Formula, Functional, Remark, Result
gas-phase reaction ScCl2(OMe) → ScCl2 + OMe, r²SCAN-D4//PBE0-D3(BJ), not checked against measurements, DH_298 (bond dissociation enthalpy) 471.4 kJ/mol
gas-phase reaction WCl6 → WCl5 + Cl, ωB97M(2)//PBE0-D3(BJ), spin-orbit coupling is treated only roughly, DH_298 (bond dissociation enthalpy) 205.3 kJ/mol
gas-phase reaction Hf(NMe2)(OiPr)3 → Hf(NMe2)(OiPr)2 + OiPr, r²SCAN-D4//PBE0-D3(BJ), not checked against measurements, DH_298 (bond dissociation enthalpy) 473.1 kJ/mol
gas-phase reaction SiCl(OH)3 → SiCl(OH)2 + OH, CCSD(T)//PBE0-D3(BJ), not checked against measurements, DH_298 (bond dissociation enthalpy) 565.6 kJ/mol
gas-phase reaction GeCl3(OPh) → GeCl3 + OPh, PBE0-D3(BJ), not checked against measurements, "DH_298 (bond dissociation enthalpy) 263.2 kJ/mol; reaction entropy change at 298 K, 1 bar 187 J/(mol K)"
the gas-phase reaction AsMe2(iBu) → AsMe2 + iBu, CCSD(T)//PBE0-D3(BJ), -, DH_298 (bond dissociation enthalpy) 266.7 kJ/mol
gas-phase reaction Si(NMe2)(OMe)3 → Si(OMe)3 + NMe2, ωB97M-V//PBE0-D3(BJ), not checked against measurements, DH_298 (bond dissociation enthalpy) 435.6 kJ/mol; reaction Gibbs free energy at 298 K and 1 bar 378 kJ/mol; reaction Gibbs free energy at 500 K and 1 bar 338 kJ/mol; reaction Gibbs free energy at 700 K and 1 bar 300 kJ/mol
gas-phase reaction PH2(OMe) → PH2 + OMe, CCSD(T)//PBE0-D3(BJ), not checked against measurements, DH_298 (bond dissociation enthalpy) 331.5 kJ/mol